Computed values

## ordered Cd0.2Hg0.8S0.2Se0.2Te0.6 in Cm, #8
HSE06 results
remark: doubtful: it includes the strain energy of another functional's geometry
energy of mixing from Cd5SSeTe3 and Hg5SSeTe3 in the Cm structure: -10.28 meV/atom